r2SCAN run on Ag1 Ga5 S4 Se4 (space group P-42m) finished: first moment of the normalized silver partial phonon density of states = 79 cm-1, first moment of the normalized gallium partial phonon density of states = 176 cm-1, first moment of the normalized selenium partial phonon density of states = 153 cm-1, first moment of the normalized sulfur partial phonon density of states = 259 cm-1
r2SCAN run on cesium hexafluorotitanate(IV) (space group P-3m1) finished: first moment of the normalized cesium partial phonon density of states = 63 cm-1, first moment of the normalized titanium partial phonon density of states = 358 cm-1, first moment of the normalized fluorine partial phonon density of states = 269 cm-1